First-principles data

At the ωB97X-D3(BJ) level, the transition state for the gas-phase protolysis reaction MoO₂Br₂ + CH₃OH → MoO₂(CH₃O)Br + HBr (S = 0 pathway) shows a r_H–Br (forming bond) of 1.58 Å and a Mayer bond order of the incipient H···Br bond of 0.66. According to PBEsol ΔSCF on r2SCAN geometries, a Si atom occupying an In lattice site in bixbyite In₂O₃ (Ia3̄) (charge +1, on the In site with 6 O at 2.18 Å, atom: In with 6 O at 2.11 to 2.31 Å, 3.3 Å from the defect) (remark: such values missed their lab check, which had only other elements) has an In 3d XPS chemical shift vs. the equivalent site in the defect-free crystal of 0.43 eV and a ΔE_B(In 3d) relative to the perfect-crystal In site average of 0.44 eV. At the rev-vdW-DF2//r2SCAN+rVV10 level, 1,2,4-triazole adsorbed on Si(100)-(2×1), with one OH and one H on each dimer, and every OH on the same side of the row (adsorbed without dissociation, 0.85/nm²) (remark: not checked against measurements) shows an energy of adsorption, negative when adsorption is favorable of -0.84 eV. At the PBE0-D3(BJ)/SMD//B3LYP-D4 level, the aqueous cleavage of the Si-Si bond of Si(SiH3)(CH3)(OH)-SiH3 (a cluster model of silicon with carbon) by F⁻ (microsolvated by 3 extra waters, 1 mol/L etchant, associative route) (remark: this method missed its lab check) shows a product-complex free energy at 25 °C, referenced to the free reactants of -45.2 kJ mol⁻¹. At the CCSD(T)//ωB97X-D3(BJ) level, gaseous TaOF (name: fluorooxotantalum) (remark: not checked against measurements; lacks the spin-orbit correction) shows a negative-ion vertical detachment energy of 1.76 eV. At the r2SCAN on r2SCAN+rVV10 geometries level, Ti in place of Hf at the 180° domain wall on (100) in polar orthorhombic (Pca21) HfO2 (with the tetragonal pattern reversed and the polar layers in register, charge 0, defect at (0, 0, 0) of the non-polar parent's cell, one defect per 51 Å² of wall) (remark: not checked against measurements) shows a defect–domain-wall binding energy (positive = attractive) of 0.138 eV and an abs(ΔE) between the two domains of 0.001 eV. At the HSE06 level, a Mg atom occupying an Al lattice site in rhombohedral AlLaO₃ (R3̄c) (minimum-energy configuration at every charge state) (remark: rough, as the host's stress is far from linear; the supercell may bias an open shell's anisotropy; not checked against measurements) shows a dE_f/dε_∥ ((001) biaxial strain, tension positive, charge state +1, E_F = E_VBM) of -258 meV/%, a rate of change of the formation energy with uniaxial-stress tensile strain along [100], q = +1, Fermi energy at the valence band edge, lowest value over orientations of -67 meV/% and a strain coefficient of the formation energy (tension positive) for uniaxial loading along [100] with free lateral relaxation, most positive over orientations, charge +1, Fermi level at E_V of -41 meV/%. At the PBE0-D3(BJ)//ωB97X-D3(BJ) level, the gas-phase dissociative electron attachment e⁻ + Rh(CO)(NH3) → Rh(CO)⁻ + NH3 (remark: not checked against measurements) shows a thermodynamic threshold energy at 0 K of 0.17 eV. According to optB88-vdW//rev-vdW-DF2, the elementary step SiF₂* → SiF* + F* at the Si/Ti-terminated (0001) surface of Ti₅Si₃ (remark: not checked against measurements; the program warned about an electronic state) has a ΔE of reaction with adsorbates at infinite separation of -0.61 eV. According to r2SCAN ΔSCF, an In atom (neighbours O at 2.07, 2.10, 2.10, 2.16 and 2.44 Å; nearest metal In at 3.13 Å; 3.77 Å from the defect) at interstitial H (charge +1; as a hydroxyl; nearest metals Ga at 2.6 Å, Zn at 2.7 Å, In at 2.7 Å, In at 3.0 Å and In at 3.0 Å) in amorphous InGaZnO4 (cooled at 270 K/ps) (remark: not checked against measurements; a learned potential made the glass; includes a lasting rearrangement of the glass; without the cell's charged background, about 0.2 eV higher per unit of positive charge) has an In 3d core-level shift (CLS) from the mean In binding energy in the pristine film of 0.22 eV. At the r²SCAN level, H at an interstitial site next to a N atom occupying an O lattice site in monoclinic HfO₂ (3-fold Hf-coordinated O site, mean distance 2.08 Å, total magnetic moment 1 μB for q = +1 and 0 μB for q = 0) (remark: one charge is never the lowest (negative U); such barriers missed their lab check, and real ones can be far lower) shows a classical electron-capture energy barrier from the crossing of the configuration-coordinate curves, initial charge +1 of 1.47 eV. At the LDA on r2SCAN+rVV10 geometries level, a free-standing (100) film of 8 cation layers cut from tetragonal (P42/nmc) ZrO2 (indexed on a 3.6 × 3.6 × 5.2 Å cell, bare) (remark: not checked against measurements; the film left that phase as it relaxed, and what it became depends on the search) shows a slab energy in excess of the bulk crystal divided by the total area of both surfaces of 1.461 J/m2, an excess energy over the monoclinic bulk crystal (space group P21/c) of 481.2 meV per cation and a vacuum-level difference ΔE_vac between the two sides (absolute value) of 0.00 eV. At the PBEsol on r2SCAN geometries level, an additional copper atom in the amorphous Zn₂SiO₄ matrix (net charge +2, mean of the cells) (remark: not checked against measurements; a learned potential made the glass; a lower path may be missing) shows a ΔE‡ for 10 Å migration from the lowest-energy site of 2.02 eV. According to harmonic transition-state theory on rev-vdW-DF2, splitting of CHCHCC* into co-products CHCC* and CH* on the (101̄5) face of ruthenium (remark: this method missed its lab check on barriers) has a log10 of the forward rate coefficient in s⁻¹ at 200 °C of 3.6, a log10 of the forward rate coefficient in s⁻¹ at 300 °C of 5.3, a log10 of the forward rate coefficient in s⁻¹ at 400 °C of 6.6 and a log10 of the reverse rate constant in s⁻¹ at 300 °C, per site at unit coverages of 1.9. According to ωB97M-V//ωB97X-D3(BJ), the gas-phase dissociative electron attachment e⁻ + AuCl(CNMe) → Au(CNMe) + Cl⁻ (CNMe: methyl isocyanide) (remark: not checked against measurements) has a thermodynamic threshold energy at 0 K of 1.21 eV. At the r2SCAN+rVV10 level, polar orthorhombic (Pca21) HfO2 with Ba on 3.12% of the cation sites and compensating vacancies on 1.56% of the O sites (clamped to the polar phase's (001) plane at -2% biaxial strain, in its own lowest orientation, one quasi-random Hf31BaO63 cell) shows a volume/cation of 33.36 Å3 and an in-plane film stress, averaged over the two in-plane directions (tensile > 0) of -0.7 GPa.